Simulation summary

- MgMoO4·H2O in P-1, triclinic, Li_Mg: HSE transition level (+/-) above Ev 1.74 eV, transition level (+/-) below Ec 3.95 eV
- CaAs (calcium arsenide) in P-62m, hexagonal, Ge_As, Wyckoff site 4h, x = 1/3, y = 2/3, z = 0.22: r2SCAN+rVV10 with HSE06 band edges (remark: further charges may be stable) donor level (+/0) above Ev 0.05 eV, donor ionization energy (+/0) 0.33 eV